At the PBE level, Au3Cu3Sn2 (space group P-6m2) shows a formation energy of 0.0 eV per atom.